A nearest-neighbor Be_Ga–Mg_Ga pair in β-gallium(III) oxide [No. 12] (ground-state structure at each charge state q) was studied in r²SCAN (remark: not checked against measurements), where its lowest principal value of the elastic dipole (positive if it expands the crystal) (charge 0) equals -2.0 eV, its middle principal value of the elastic dipole (positive if it expands the crystal) (charge 0) equals 0.0 eV and its highest principal value of the elastic dipole (positive if it expands the crystal) (charge 0) equals 2.5 eV.

Within r²SCAN, a nearest-neighbor La_Al–Hᵢ pair in alpha-aluminum oxide [No. 167] (ground-state structure at each charge state q) (remark: not checked against measurements) is found to have a lowest principal value of the elastic dipole (positive if it expands the crystal) (charge +1, Fermi level at the valence band top) of 29.6 eV, a middle principal value of the elastic dipole (positive if it expands the crystal) (charge +1, Fermi level at the valence band top) of 34.7 eV and a highest principal value of the elastic dipole (positive if it expands the crystal) (charge +1, Fermi level at the valence band top) of 38.2 eV.

A nearest-neighbor Fe_Ga–Hᵢ pair in hexagonal gallium(III) nitride (ground-state structure at each charge state q) was studied in HSE (remark: not checked against measurements), where its lowest principal value of the elastic dipole (positive if it expands the crystal) (charge 0) equals 7.5 eV, its middle principal value of the elastic dipole (positive if it expands the crystal) (charge 0) equals 8.1 eV and its highest principal value of the elastic dipole (positive if it expands the crystal) (charge 0) equals 13.0 eV.

A nearest-neighbor S_O–Hᵢ pair in monoclinic hafnia [No. 14] (ground-state structure at each charge state q) was studied in HSE (remark: not checked against measurements), where its lowest principal value of the elastic dipole (positive if it expands the crystal) (charge +3, Fermi level at the valence band top) equals 7.9 eV, its middle principal value of the elastic dipole (positive if it expands the crystal) (charge +3, Fermi level at the valence band top) equals 14.8 eV and its highest principal value of the elastic dipole (positive if it expands the crystal) (charge +3, Fermi level at the valence band top) equals 23.0 eV.

Al on Si's site next to Cl on C's site in 4H-SiC [P63mc] (in its lowest form at each charge) was studied in r²SCAN (remark: not checked against measurements), where its lowest principal value of the elastic dipole (positive if it expands the crystal) (charge +2, Fermi level at the valence band top) equals 7.2 eV, its middle principal value of the elastic dipole (positive if it expands the crystal) (charge +2, Fermi level at the valence band top) equals 23.6 eV and its highest principal value of the elastic dipole (positive if it expands the crystal) (charge +2, Fermi level at the valence band top) equals 23.6 eV.

Within r²SCAN, Mg on Si's site next to N on O's site in α-quartz SiO2 [P3221] (in its lowest form at each charge) (remark: the supercell may bias an open shell's anisotropy; depends on the cell's size; not checked against measurements) is found to have a lowest principal value of the elastic dipole (positive if it expands the crystal) (charge +1, Fermi level at the valence band top) of -20.4 eV, a middle principal value of the elastic dipole (positive if it expands the crystal) (charge +1, Fermi level at the valence band top) of 5.2 eV and a highest principal value of the elastic dipole (positive if it expands the crystal) (charge +1, Fermi level at the valence band top) of 6.2 eV.